LAK on r²SCAN geometries predicts that an O atom (bonded to 2 In and 1 Zn; 3.26 Å from the defect) at an O vacancy (charge 0; the missing O was bonded to 3 In; nearest metals In at 1.9 Å, In at 2.0 Å, In at 2.6 Å, Ga at 2.7 Å and Ga at 3.2 Å) in amorphous In-Ga-Zn oxide (In:Ga:Zn = 2:1:3) (remark: such values missed their lab check; a learned potential made the glass) has a quadrupole coupling C_Q of ¹⁷O of 2.81 MHz.

HSE06 predicts that Ru at the Dy position in cubic Dy<sub>2</sub>O<sub>3</sub> (Wyckoff 8a site, 6-fold coordinated by O, mean neighbour distance 2.28 Å) has a distance from the Ru atom to its nearest neighbour, O (charge +2) of 1.97 Å, a displacement of the Ru atom from the lattice site (charge +2) of 0.00 Å, a distance from the Ru atom to its nearest neighbour, O (charge +1) of 2.04 Å, a displacement of the Ru atom from the lattice site (charge +1) of 0.00 Å, a distance from the Ru atom to its nearest neighbour, O (charge 0) of 2.10 Å and a displacement of the Ru atom from the lattice site (charge 0) of 0.00 Å.